Calculated properties

r2SCAN+rVV10 predicts that polar orthorhombic Hf₀.₅Zr₀.₅O₂ (space group 29) with cation-site Ba at 6.25% and compensating O vacancies on 3.12% of the O sublattice ((111) film at +2% biaxial strain, one quasi-random Hf15Zr15Ba2O62 cell) (remark: the polar phase is strongly distorted) has a density ρ of 7.958 g/cc and an effective polar phonon frequency ω_eff of 256 cm-1.

CCSD(T)//ωB97X-D3(BJ) predicts that the gas-phase dissociative ionization e⁻ + Ru(PMe3) → Ru + PMe3⁺ + 2 e⁻ (remark: not checked against measurements; an atom's spin-orbit lowering may be too small) has a reaction threshold energy from thermochemistry at 0 K of 9.46 eV.

rev-vdW-DF2//r2SCAN+rVV10 gives the reaction N-H* + HfCp(NMe2)3 → N-Hf(C5H5)(NMe2)2* + HNMe2 (HfCp(NMe2)3 = (cyclopentadienyl)tris(dimethylamido)hafnium) at a full inhibitor layer of hexafluoroacetylacetone (enol) (bound by Hhfac + NH2* → C5HO2F6* + NH3; 1.7 per nm²) on a-Si₃N₄ with 4.3 NH₂/nm² and 4.3 NH/nm² (1.16 nm² cell) (remark: not checked against measurements; an unconfirmed saddle; its edge-sharing tetrahedra may be unusually reactive; one patch of a glass that a learned potential made; the slab has a lower form) a transition-state energy relative to the separated reactants of 1.53 eV, a transition-state energy relative to the adsorbed state of 2.11 eV and a transition-state energy difference between the inhibited and uninhibited surfaces (inhibited − uninhibited, each at its best site) of 1.83 eV.

r2SCAN-D4/SMD//B3LYP-D4 gives the aq. reaction forming SiF₄ plus H₃PO₄ from HF plus SiF₃(OP(O)(OH)₂) (undissociated molecules at 1 mol/L in pure water, no explicit solvent) (remark: checked against only a few measurements; the continuum hydrates HF too weakly) a reaction free energy at 25 °C of -39.6 kJ mol⁻¹.

harmonic transition-state theory on RPBE//rev-vdW-DF2 gives Al(C₂H₅)₂Cl* → Al(C₂H₅)Cl* + C₂H₅* on Al-terminated γ-TiAl(110) a log10 k_f(200 °C) in s⁻¹ of 11.7, a log10 k_f(300 °C) in s⁻¹ of 11.9, a log10 k_f(400 °C) in s⁻¹ of 12.0, a lg(k_rev/s⁻¹) at 300 °C, site-normalised, unit coverages of 9.0 and a reactive sticking coefficient at 300 °C (log10) of -3.0.

ωB97X-D3(BJ) predicts that gaseous TaF5(CO) (name: carbonylpentafluorotantalum) has a net Hirshfeld charge on the Ta atom of 0.90 e, a min. signed Hirshfeld charge on one F atom of -0.23 e, a highest Hirshfeld charge on any F atom of -0.18 e and a Hirshfeld (stockholder) charge of bound CO of 0.20 e.

harmonic transition-state theory on optB88-vdW//rev-vdW-DF2 predicts that the reaction Hf(N(CH3)2)2N* → Hf(N(CH3)2)N* + N(CH3)2* on Hf/N-terminated HfN(100) (remark: the same calculation in rev-vdW-DF2 missed its lab check on barriers; the program warned about an electronic state; the saddle has no imaginary mode on a rigid slab) has a lg(k_rev/s⁻¹) at 300 °C, site-normalised, unit coverages of 7.9.

PBE0-D4//rev-vdW-DF2 predicts that solid W(C4H6)(CO)4 (C4H6 has SMILES C=CC=C) (molecular crystal, space group P-1, 2 formula units per primitive cell, hypothetical packing copied from the Cr analogue) (remark: the same calculation in rev-vdW-DF2 missed its lab check on differences between like compounds) has a sublimation energy at 0 K without ZPE of 82.9 kJ mol⁻¹, an enthalpy of sublimation at 298 K of 77.4 kJ mol⁻¹ and a change in D4 dispersion energy on sublimation (static, gas minus crystal) of 81.9 kJ mol⁻¹.

transition-state theory on HSE06-D3(BJ)//r2SCAN+rVV10 predicts that the reaction O-H* + HfCl4 → O-HfCl3* + HCl at a full inhibitor layer of acetylacetone (enol) (bound by Hacac + OH* → C5H7O2* + H2O; 2.8 per nm²) on Cu₂O(100) with 5.6 bridging OH/nm² (model of native copper oxide) (1.43 nm² cell, gas at 10 Pa) (remark: not checked against measurements; with estimated vibrations) has an Arrhenius E_a of the reaction from the adsorbed state at 250 °C of 0.88 eV, a log10 of the forward rate constant from the adsorbed state (s⁻¹) at 250 °C of 3.5, a common logarithm of the rate coefficient for the reverse process (per second) at 250 °C of 11.8 and a log10 of the reaction probability per surface collision at 250 °C of -9.9.

r2SCAN meta-GGA predicts that an In atom (bonded to 6 O; 3.94 Å from the defect) at interstitial H (charge +1; as a hydroxyl; nearest metals Ga at 2.3 Å, In at 2.6 Å, In at 2.8 Å, In at 3.0 Å and In at 3.0 Å) in non-crystalline In-Ga oxide of metal composition In:Ga = 3:1 (remark: not checked against measurements; a learned potential made the glass; without the cell's charged background, about 0.2 eV higher per unit of positive charge; with the core hole its sign may differ) has an initial-state In 1s core-level binding energy shift relative to the In average in the defect-free film of -0.46 eV and an initial-state indium 1s core-electron binding energy minus that of the same atom without the defect of -0.24 eV.

rev-vdW-DF2 gives adsorbed SiHI₃ on Si-terminated NiSi₂(111) a d_I–Si of the adsorbed species of 2.46 Å and a d_Si–H of the adsorbed species of 1.49 Å.

r2SCAN-D4//ωB97X-D3(BJ) predicts that the gas-phase dissociative ionization e⁻ + HNiPr2 → CH3CHNHCH(CH3)2 + CH3⁺ + 2 e⁻ (parent molecule: diisopropylamine) has a reaction threshold energy from thermochemistry at 0 K of 13.17 eV.

HSE06 hybrid DFT predicts that polar orthorhombic Hf₀.₇₅Zr₀.₂₅O₂ (space group 29) with cation-site Al at 12.5% and compensating O vacancies on 3.12% of the O sublattice (stress-free, one quasi-random Hf21Zr7Al4O62 cell) has a mean static dielectric constant at fixed strain of 25.2, a κ along the long axis a (static, fixed strain) of 19.4, a static relative permittivity ε_r along the b axis at constant strain of 24.8 and a static dielectric constant along the polar c axis at fixed strain of 31.5.

rev-vdW-DF2//r2SCAN+rVV10 predicts that the reaction NH3(g) → NH2* + H* (dissociative adsorption) at the two atoms of one dimer (bare Si and bare Si) on otherwise H-terminated Si(001)-(2×1) (2.36 nm² cell) (remark: r2SCAN+rVV10 missed its lab check on barriers) has a forward reaction barrier from the adsorbed state of 0.77 eV, a transition-state energy relative to the separated reactants of -0.51 eV and a reverse barrier of 1.69 eV.

HSE06 ΔSCF predicts that a Si atom (bonded to 1 H at 1.57 Å and 3 Si at 2.39 to 2.44 Å; bonded to the added H; 1.5 Å into the Si from the interface) at interstitial H (charge -1; 0.7 Å into the Si from the interface) in a stack of Si(001)–Si₄O₅N₂ interface (remark: atoms' shifts narrowly missed their lab check; one small model of the interface; the frozen core made Si's shifts 12% too large in test molecules) has a Si 2p CLS vs. the average BE inside defect-free Si of -0.27 eV.

ωB97M(2)//PBE0-D3(BJ) gives the gas-phase reaction BCl(OiPr)2 → BCl(OiPr) + OiPr (remark: not checked against measurements) a bond dissociation enthalpy, ΔH_298 of 570.1 kJ mol⁻¹.

r2SCAN + T-matrix and Boltzmann transport gives a platinum dopant on a carbon site (Pt_C) in zinc-blende silicon carbide (charge +2, no free-carrier scattering, 1e20 defects/cm³) (remark: this method missed its lab check on dopants that give free carriers; the defect's scattering is probably a little low) a LTC at room temperature with the defect modelled solely by changes in interatomic force constants of 296 W m-1 K-1.

HSE06 on r2SCAN geometries gives an O atom (bonded to 2 Ga and 1 Zn; 3.41 Å from the defect) at an O vacancy holding one H (charge -1; as H on metal; the missing O was bonded to 3 In and 1 Zn; nearest metals Zn at 1.5 Å, Zn at 1.7 Å, Zn at 1.8 Å, Zn at 2.4 Å and Zn at 3.2 Å) in glassy InGaZnO₄ (remark: such values missed their lab check; a learned potential made the glass; metals trap two of the electrons, and in HSE06 such forms are almost never as stable as charge +1; includes a lasting rearrangement of the glass) a C_Q (e²qQ/h) of ¹⁷O of 3.75 MHz.

r2SCAN-D4/SMD//B3LYP-D4 with 12 explicit outer waters predicts that the aqueous equilibrium [Fe(H2O)6]³⁺ + C2H3N4⁻ ⇌ [Fe(C2H4N4)(OH)(H2O)4]²⁺ + H2O (ligand, in any protonation state: 3-amino-1,2,4-triazole) (remark: the same calculation in ωB97M-V/SMD missed its lab check; the method's mean absolute error on like measurements is 1.9 log units) has a log stability constant (log₁₀ K) at 25 °C of 13.3.

BEEF-vdW on rescaled rev-vdW-DF2 geometries gives substitutional Ni at the Ta site 3.3 Å below the Si-terminated TaSi₂(101̄2) surface (remark: the same calculation in rev-vdW-DF2 missed its lab check on pure metals) an energy change on replacing one Ta with Ni (solid Ta and ferromagnetic solid Ni reservoirs) of 1.72 eV and a segregation energy E_seg with respect to the same type of site at a depth of 4.2 Å (negative if this site is favoured) of -0.64 eV.

HSE06 on r2SCAN geometries predicts that an O atom (bonded to 2 Ga and 1 Zn; 3.31 Å from the defect) at interstitial H (charge -1; as a hydroxyl; nearest metals Ga at 2.4 Å, Zn at 2.4 Å, Ga at 2.7 Å, Ga at 2.9 Å and Ga at 2.9 Å) in amorphous Ga-Zn oxide (Ga:Zn = 2:1) (remark: such values missed their lab check; a learned potential made the glass; metals trap two of the electrons, and in HSE06 such forms are almost never as stable as charge +1; includes a lasting rearrangement of the glass) has a C_Q (e²qQ/h) of ¹⁷O of 5.85 MHz.

RPBE predicts that SiH₄ on clean RuO₂(110) (coverage 0.85 per nm², intact) (remark: the same calculation in r2SCAN+rVV10 missed its lab check; the slab's magnetism is unchecked; at best metastable, as a reacted form is lower in r2SCAN+rVV10) has an adsorption energy (negative if bound) of -0.13 eV.

PBE0-D3(BJ)/SMD//B3LYP-D4 predicts that the aqueous-phase H₃PO₄ attack that cleaves the Zr–O bond of the Zr-silicate model cluster Zr(OH)₃-OSi(OH)₃ (3 further explicit waters, etchant at 1 mol/L, an alternative to the lowest path found, a path on which the metal first binds the new group) (remark: this method missed its lab check; the metal has fewer neighbors than in many solids, so may react far more easily than its film; the metal may hold too few waters; ωB97M-V's barriers on metals are below measured ones; forms with a further bridge, which can be much lower, were left out) has a maximum Gibbs energy rise from the reactants or any minimum to a later transition state at 25 °C of 48.9 kJ mol⁻¹.

DFT (PBEsol) gives tetragonal Hf₀.₅Zr₀.₅O₂:Si (P42/nmc, Si at 6.25% of cations) (clamped to the polar phase's (001) plane at +1% biaxial strain, in its own lowest orientation, one quasi-random Hf15Zr15Si2O64 cell) (remark: not checked against measurements; the tetragonal cell is distorted, and is tetragonal only on average) a smallest of the three pseudocubic lattice parameters of 5.015 Å, an intermediate pseudocubic lattice parameter of 5.068 Å and a long-axis lattice parameter of the pseudocubic cell of 5.336 Å.